formula, symmetry, system, method, remark, calculated energy gap [eV]
MnCoPdNi, Pmm2, +2% biaxial strain in the (010) plane, DFT (LDA), -, 0.00
Ti5C2N3, I4/mmm, +0.5% biaxial strain in the (110) plane, optB86b-vdW, -, 0.00
rhombohedral ordered Sn0.1Ge0.1Si0.8C, #160, -, DFT (PBEsol), -, 0.78
tetragonal Pb2HfNbO6 (lead hafnium niobium oxide), #123, +1.5% (001) biaxial strain, optB88-vdW, doubtful: the cell isn't fully relaxed, 0.00